Computed values

ZrSi<sub>2</sub>O<sub>6</sub> (C222), 6 GPa | LDA | electron band mass: 0.57 m_e
ZnPtF<sub>6</sub> (R-3), +1% strain along the [11-20] axis, no transverse cell relaxation | WC (remark: doubtful) | electron band mass: 3.26 m_e
Al<sub>4</sub>As<sub>3</sub>Sb (Cm) | PBE | electron band mass: 0.11 m_e
Sr2HfTiO6 (Amm2) | PBE | electron band mass: 1.92 m_e
Cd2SeSO8 (Amm2), +1.6% biaxial strain in the (001) plane, other dimensions held | PBE | electron band mass: 0.40 m_e
HfTi<sub>3</sub>O<sub>8</sub> (Cm), +3.6% (001) biaxial strain, out-of-plane dimension fixed | PBEsol | electron band mass: 0.88 m_e
Zn<sub>2</sub>CdGa<sub>2</sub>GeO<sub>8</sub> (Cm), uniaxial strain ∥ [010]: -1.5% | PBE | electron band mass: 0.16 m_e
Sb<sub>2</sub>SSeI<sub>2</sub>, 2D sheet, strained +1.5% along both in-plane axes | PBE+D3 | electron band mass: 0.44 m_e
wurtzite AlN (P63mc), -0.5% uniaxial strain along [0001] | PBEsol | electron band mass: 0.30 m_e
MgSO4 (Cmcm), -1.5% biaxial strain in the (001) plane | rev-vdW-DF2 | electron band mass: 0.49 m_e
ZnSiN<sub>2</sub> (zinc silicon nitride) (P3m1) | PBEsol | electron band mass: 0.23 m_e
WMoO6 (P21/m), +1% biaxial strain in the (001) plane | rev-vdW-DF2 | electron band mass: 0.60 m_e
GeSc<sub>4</sub>Te<sub>7</sub> (P-3m1) | rev-vdW-DF2 | electron band mass: 0.62 m_e
Zn<sub>2</sub>GeSiN<sub>4</sub> (P2<sub>1</sub>) | optB88-vdW | electron band mass: 0.28 m_e
KNaMnF4 (I4mm) | PBEsol | electron band mass: 0.56 m_e
Ba2YNbO6 (Fm-3m), +1.5% biaxial strain in the (001) plane, other dimensions held | PBE (remark: doubtful) | electron band mass: 0.71 m_e
Tl<sub>3</sub>SbTe<sub>3</sub> (R3m), +1.5% [1-100]/[0001] shear strain | PBE | electron band mass: 0.20 m_e
Ba3ZrTi2O9 (Pmm2) | PBE | electron band mass: 0.77 m_e
PtSe<sub>2</sub> (platinum(IV) selenide), 2D sheet, in-plane uniaxial ε = +2.4%, ⊥ shortest lattice translation, other dimensions kept constant | PBE (remark: doubtful) | electron band mass: 0.30 m_e
ScHf2TaO8 (I-4), +2% biaxial strain in the (001) plane | PBE | electron band mass: 1.76 m_e
alpha-cristobalite-like carbon dioxide (P4<sub>1</sub>2<sub>1</sub>2), -1.2% biaxial strain parallel to (001) | r2SCAN | electron band mass: 0.87 m_e
B1 silver(I) chloride, +1.5% [001]/[110] shear strain | PBE | electron band mass: 0.27 m_e [measured: unstrained AgCl (Fm-3m): electron mass 0.43 m_e]
MgZn<sub>4</sub>O<sub>5</sub> (I-4), -2% biaxial strain parallel to (001) | PBEsol | electron band mass: 0.19 m_e
La<sub>2</sub>ScAlO<sub>6</sub> (P4/mmm), 2 GPa | r2SCAN | electron band mass: 0.60 m_e
Mg5S3Se2 (I-4m2) | revTPSS | electron band mass: 0.24 m_e
ZnGeO2 (Cmc21) | rev-vdW-DF2 | electron band mass: 0.35 m_e
CuPt-ordered Ga2PAs (R3m) | PBE+D3 | electron band mass: 0.06 m_e
InGaAl2O6 (R3), -3.6% biaxial strain in the (0001) plane, other dimensions held | LDA | electron band mass: 0.38 m_e
β-quartz silicon dioxide, +1.5% [1-100]/[11-20] shear strain | PBE+D3(BJ) | electron band mass: 0.53 m_e [measured: SiO2 (amorphous): electron mass 0.5 m_e (film, tunnelling effective mass, thermally grown thin oxide, Fowler-Nordheim tunnelling)]
Zn<sub>3</sub>SeTe<sub>2</sub> (P3m1), +2% biaxial strain parallel to (0001) | r2SCAN | electron band mass: 0.13 m_e
YAlN<sub>2</sub> (R3m) | PBE | electron band mass: 0.24 m_e
HfSiO4 (R-3m), -1.5% biaxial strain in the (0001) plane | r2SCAN | electron band mass: 0.66 m_e